Calculated properties

formula, symmetry, case, theory, remark, result
Zr2Y3N4, "P-3m1, trigonal", "W_Zr center, 1 out of 8", optB88-vdW, doubtful: it includes the strain energy of another functional's geometry, energy of substitution 3.7 eV
Ni3Co2As2, -, "(010) surface slab, approximately 11 Å thick, indexed in the unit cell of the ordered structure", r2SCAN, doubtful: the cell isn't fully relaxed, vacuum work function 4.1 eV
ordered YSe1.5S0.5, "P1, triclinic", -, r2SCAN, -, bulk modulus K 66 GPa
Mg2RuSn, P63/mmc, "(11-20) surface, 9.1 Å film", HSE06, -, average DOS within approximately ±0.2 eV of the Fermi level 0.227 states/eV per atom